First-principles data

Q: What does AM05 give for the (0001) dhcp Co surface in P6_3/mmc, #194 (film thickness 6.0 Å)?
A: The average DOS within approximately ±0.2 eV of the Fermi level is 1.186 states/eV per atom, the spin polarization near EF is -72.42 % and the largest local spin magnetic moment μ_spin is 1.630 μB.

Task: estimate the GGA-PBEsol result for the (101) TiNiSi4 surface in P4/mmm, #123 (film thickness 9.5 Å).
Answer: average DOS within approximately ±0.2 eV of the Fermi level 0.482 states/eV per atom

Q: What does GGA-PBE give for AgCuZn3 in P3m1, #156?
A: The average DOS within approximately ±0.2 eV of the Fermi level is 0.346 states/eV per atom.

Q: What does GGA-PBE give for a (111)-oriented film of NiTi2 (thickness ≈ 10 Å, Ta substituted for the outermost Ti)?
A: The average DOS within approximately ±0.2 eV of the Fermi level is 1.634 states/eV per atom, the spin polarization near EF is 9.31 % and the largest local spin magnetic moment μ_spin is 0.349 μB.